With DFT-r2SCAN, we obtain for Sc_Ti in hafnium titanium oxide (HfTiO4) (space group Pnc2) (site fraction 1/4) a net spin magnetization integrated over the cell of 1 μ_B and a largest single-site spin moment (m_max) of 0.193 μ_B.
Calculations on Bi_Sn in Sn6SiO8 (space group F-43m) (Bi doping level: 16.7%) with r²SCAN+rVV10 (remark: doubtful: the cells may be in different spin or electronic states, so their differences needn't come from the stated change) yield a net spin magnetization integrated over the cell of 1 μ_B and a largest single-site spin moment (m_max) of 0.457 μ_B.
With r²SCAN+rVV10, we obtain for neutral Ga_Cr in zinc chromium gallium selenide (Zn2Cr3GaSe8) (space group R-3m) (28-atom supercell) (remark: not the ground state) a net spin magnetization integrated over the cell of 15 μ_B and a largest single-site spin moment (m_max) of 3.013 μ_B.
With LAK, we obtain for Rh_Zn in zinc-blende ZnS (space group F-43m) (Rh doping level: 12.5%) a net spin magnetization integrated over the cell of 3 μ_B and a largest single-site spin moment (m_max) of 1.870 μ_B.